First-principles data

formula & space group & case & theory & remark & result \\
\hline
W substituting for Al at the Σ5 (310)[001] symmetric tilt grain boundary in CsCl-type RuAl & - & 3.55 solute atoms per nm² & r²SCAN & the solute's site lies off the boundary plane & shortest W-Ru distance 2.56 Å; shortest W-Al distance 2.88 Å; shortest W-W distance 2.98 Å; Bader charge of the W solute 0.90 e; expansion normal to the boundary, relative to the clean one 0.12 Å \\
vacant O site near the junction of Si4O5N2 with the (001) surface of Si & - & 0.3 Å into the amorphous Si4O5N2 from interface 1, total charge +1, reaction: Si-H-Si → Si-Si + H on a nearby anion & r²SCAN + transition-state theory with a kT/h prefactor & one path at one site in one model; an end point may not be fully relaxed; more than one step, with one saddle converged; the products have a lower arrangement; not checked against measurements & log10 of the zero-point-corrected reverse rate per second (at 125 °C) 10.2; log10 of the zero-point-corrected reverse rate per second (at 400 °C) 11.5 \\
AuLa2 & Pnma & relaxed using the r2SCAN functional, b the shortest axis and c the longest & PBEsol + Boltzmann transport with a constant relaxation time & the same calculation in r2SCAN missed its lab check on Hall coefficients for a constant mean free path; a component's sign depends on the scattering that is assumed; so anisotropic that a polycrystal's value can lie far from the mean & ordinary weak-field Hall coefficient at 295 K (negative if electron-like) (field along a) 1.37 ×10⁻¹⁰ m³/C; ordinary weak-field Hall coefficient at 295 K (negative if electron-like) (field along b) 4.57 ×10⁻¹⁰ m³/C; ordinary weak-field Hall coefficient at 295 K (negative if electron-like) (field along c) 0.559 ×10⁻¹⁰ m³/C; ordinary weak-field Hall coefficient at 295 K (negative if electron-like) (averaged over directions) 2.17 ×10⁻¹⁰ m³/C \\
GaInO4Zn & P2/m & Li–F complex (LiZn–FO), Ga and Zn ordered in rows, charge +2, spin 1, on the O site with 3 In and 1 Zn at a mean 2.12 Å, about C1 symmetry, nucleus: O with 2 Ga at 1.86 to 2.11 Å and 2 Zn at 2.04 to 2.05 Å, 2.65 Å from the atom with the most spin & r²SCAN on HSE06 geometries & in a test radical the isotropic part was over 25% off the all-electron value & isotropic ¹⁷O hyperfine coupling a -3.04 MHz; axial ¹⁷O hyperfine coupling b (A∥ = a + 2b) -6.00 MHz \\
bare Cu(100) & - & ordered monolayer of the thiol C12H26S (R-SH → RS* + ½ H2, R = dodecyl), 5.26 molecules per nm², 2 per cell & BEEF-vdW on rev-vdW-DF2 geometries & not checked against measurements & work function of the uncoated surface 4.74 eV \\
TaCl5 adsorbed on amorphous Al2O3 with 7.2 F per nm² & - & undissociated, 0.90 molecules/nm² & ωB97M-V//r²SCAN+rVV10 & not checked against measurements; one small patch, and a learned potential made the glass; the surface is metastable, as it has a lower form; a bond of the surface opens & adsorption energy (negative if bound) -1.58 eV \\
O-loss channel forming MoOBr⁻ in DEA to gaseous MoO2Br & - & - & ωB97M-V//ωB97X-D3(BJ) & not checked against measurements; a ground state's spin is unsure & thermochemical threshold energy at 0 K 4.48 eV \\
one Ga atom on an ideal, vacancy-free hexagonal bilayer SiO2 film (free-standing) & - & - & HSE06+rVV10 on r²SCAN+rVV10 geometries & not checked against measurements & barrier to pass through the sheet from where it lands 0.81 eV \\
O interstitial in amorphous In-Ga-Zn-O (In:Ga:Zn = 1:2:1) & - & at a site where it rests at charge 0 as a peroxide ion, with O bonded to Ga at 1.91 Å, Zn at 1.94 Å, and O bonded to Ga at 1.87 Å & r²SCAN & a learned potential made the glass; not checked against measurements, and a related check on crystals missed; a single hole may be bound too weakly; one site in one model & effective correlation energy U 0.22 eV \\
Si3≡Si• dangling bond near the Si2N2O/Si(001) interface & - & 1.0 Å into the Si from interface 2, total charge +1, reaction: Si-H + H in a bond of the channel → bare Si + H2 & r²SCAN & one path at one site in one model; the H2 is bound to the site; the reactants have a lower arrangement; only H's modes are counted; the same calculation in HSE06 missed its lab check & zero-point correction to the forward barrier (with hydrogen) -0.067 eV; zero-point correction to the forward barrier (with deuterium) -0.048 eV; zero-point correction to the reverse barrier (with hydrogen) -0.065 eV; zero-point correction to the reverse barrier (with deuterium) -0.046 eV; zero-point correction to the reaction energy (with hydrogen) -0.003 eV; zero-point correction to the reaction energy (with deuterium) -0.002 eV \\
H-covered GaP(001)-2×2 & - & reaction InCH3(g) + H* → InH(CH3)* (insertion in a surface bond) at a surface P atom, one H on each dimer, 1.18 nm² cell & ωB97M-V//r²SCAN+rVV10 & not checked against measurements & adsorption energy before reaction (negative if bound) -0.63 eV; reaction energy (from the separated reactants to the product) -1.16 eV \\
non-crystalline In-Zn oxide of metal composition In:Zn = 1:3 & - & Zn atom (bonded to 5 O at 1.92 to 2.17 Å), pristine, quenched model 3 & HSE06 on r²SCAN geometries & such values missed their lab check; a learned potential made the glass & quadrupole coupling C_Q of ⁶⁷Zn -11.5 MHz \\
aqueous conversion of [Fe(H2PO2)(H2O)5]²⁺ (octahedral, sextet, ligand bound by 1 O) to [Fe(H3PO2)(OH)(H2O)4]²⁺ (octahedral, sextet, ligand bound by 1 O, protonated at O) & - & balanced by liquid water; ligand, in any protonation state: hypophosphite & PBE0-D3(BJ)/SMD//B3LYP-D4 with no outer waters & not checked against measurements & standard Gibbs energy change at 25 °C 3.8 kJ/mol \\
gas-phase dissociative ionization e⁻ + ZnEt(OMe) → Zn(OMe) + C2H5⁺ + 2 e⁻ & - & - & r²SCAN-D4//ωB97X-D3(BJ) & not checked against measurements & thermochemical threshold energy at 0 K 10.99 eV \\
NTa & P-6m2 & interstitial He atom (He_i), in a 1 bar helium atmosphere, barring compound formation & PBEsol on rescaled r²SCAN geometries & not checked against measurements & log10 of the solubility in He atoms per host atom (100 °C) -74.9; log10 of the solubility in He atoms per host atom (400 °C) -44.6; log10 of the solubility in He atoms per host atom (800 °C) -30.6 \\
clean Si0.25Ge0.75(001)-2×1 & - & band of the Si-H stretch of SiH3 bonded to Si (one mode per cell) at the reacting site after the step SiH4(g) → SiH3* + H* (at the two atoms of one dimer (bare Si and bare Si)), lateral cell size 2.5 nm² & r²SCAN+rVV10 & the product may have lower forms & harmonic wavenumber 2203 cm-1; anharmonic wavenumber (Morse estimate) 2126 cm-1; harmonic wavenumber with D in place of H 1590 cm-1 \\
CoNb4P & P4/mcc & geometry optimized at the r²SCAN level & PBEsol + Boltzmann transport with a constant mean free path & not checked against measurements & transverse orbital magnetoresistance Δρ/ρ (averaged over three axes, with field times mean free path at 100 T nm) 4.6 %; transverse orbital magnetoresistance Δρ/ρ (averaged over three axes, with field times mean free path at 1000 T nm) 100 %; longitudinal orbital magnetoresistance Δρ/ρ (averaged over three axes, with field times mean free path at 100 T nm) 2.2 %; longitudinal orbital magnetoresistance Δρ/ρ (averaged over three axes, with field times mean free path at 1000 T nm) 26 % \\
CaNi2Si & P63/mmc & - & RPBE & not checked against measurements & squared Drude plasma energy (along a) 39.3 eV²; squared Drude plasma energy (along c) 6.95 eV² \\
amorphous SiO2 with 4.1 OH per nm² & - & reaction O-H* + MoOCl4 → O-MoOCl3* + HCl at a full inhibitor layer of (dimethylamino)trimethylsilane (bound by SiMe3(NMe2) + H* → SiC3H9* + C2H7N; 2.8 per nm²), 1.45 nm² cell & optB88-vdW//r²SCAN+rVV10 & not checked against measurements; one patch of a glass that a learned potential made; the slab has a lower form & transition-state energy (relative to the separated reactants) 1.62 eV; activation barrier (from the adsorbed state) 2.30 eV; shift of the transition-state energy by the inhibitor (inhibited less uninhibited surface, each at its best site) 2.04 eV; reaction energy (from the separated reactants to the adsorbed products) 0.42 eV; reaction energy (from the separated reactants to the separated products) 0.78 eV \\
gas-phase dissociative ionization e⁻ + InH2(OMe) → InH2 + OCH3⁺ (rearranged) + 2 e⁻ & - & - & PBE0-D3(BJ)//ωB97X-D3(BJ) & not checked against measurements & thermochemical threshold energy at 0 K 10.49 eV \\
CH3C(O)NCH(a) → CH3C(O)NC(a) + H(a) on the Ir(111) facet & - & - & RPBE//rev-vdW-DF2 & not checked against measurements & reaction energy (each species adsorbed separately) -0.44 eV \\
interstitial H near the interface of amorphous HfO2 on amorphous InGa3Zn2O8 & - & 6.0 Å into the amorphous HfO2 from interface 2, bonded to 1 O at charge +1, bonded to 2 Hf at charge -1, Fermi level at the VBM of amorphous InGa3Zn2O8, against H2 molecules & HISS & one site in one model; not converged with the cell's size; not checked against measurements & formation energy (charge +1) -3.95 eV \\
gas-phase abstraction Si(CH3)3(N(CH3)2) + CH3 → Si(CH3)3(N(CH2)(CH3)) + CH4 & - & - & transition-state theory with Eckart tunneling on r²SCAN-D4//ωB97X-D3(BJ) & - & log10 of the rate constant in cm³ molecule⁻¹ s⁻¹ (100 °C, high-pressure limit) -14.8; log10 of the rate constant in cm³ molecule⁻¹ s⁻¹ (200 °C, high-pressure limit) -14.4; log10 of the rate constant in cm³ molecule⁻¹ s⁻¹ (300 °C, high-pressure limit) -14.1; log10 of the rate constant in cm³ molecule⁻¹ s⁻¹ (400 °C, high-pressure limit) -13.9 \\
(211) twin boundary of C11b WSi2 with an interstitial H atom & - & 1 solute atom per 0.85 nm² & RPBE & not checked against measurements & Rice-Wang change in the work of separation per solute atom (negative if embrittling) (solute at its most stable site on either fracture surface) -1.14 eV \\